{"formula": "methylated amorphous SiO2 (a model of SiOCH), with 2.8 Si-CH3 and 1.4 OH per nm², carrying the product of O-H* + CoCp2 → O-Co(C5H5)* + CpH", "case": "reaction Co(C5H5)* + H2 → CoH(C5H5)* + H* (with that H on an atom that held the fragment), 1.45 nm² cell", "xc": "rev-vdW-DF2//r2SCAN+rVV10", "remark": "not checked against measurements; one patch of a glass that a learned potential made; the precursor's own reaction is doubtful; the slab may have a lower form", "reaction energy (from the separated reactants to the adsorbed products, with the surface annealed) [eV]": -0.13}
{"formula": "OH-terminated amorphous HfO2 (6.7 OH nm⁻²)", "case": "reaction O-[C2H6ClSi]* + HfCl4 → O-HfCl3* + [C2H6ClSi]Cl at a full inhibitor layer of dichlorodimethylsilane (bound by SiMe2Cl2 + H* → SiC2H6Cl* + HCl; 3.3 per nm²), less one molecule per cell,, surface cell area 1.19 nm²", "xc": "ωB97M-V//r2SCAN+rVV10", "remark": "not checked against measurements; one patch of a glass that a learned potential made; other bonds change too", "reaction energy (from the separated reactants to the adsorbed products) [eV]": -0.26, "reaction energy (from the separated reactants to the separated products) [eV]": -0.40}